When Bi₂Ca₂Sr₂S (I4/mmm, #139) is calculated with DFT-PBEsol, the Θ_D (elastic) is 229.0 K.
When Cs2RbRhF6 (R-3) is calculated with DFT-r2SCAN (remark: doubtful), the Θ_D (elastic) is 223.1 K.
We ran DFT-PBEsol on Ca2LuWO6 (C2/m) and found that its Θ_D (elastic) is 452.6 K.
When InRb₂CsCl₄ (P2/m, #10) is calculated with PET-OMat-S (machine-learned potential), the Θ_D (elastic) is 147.5 K.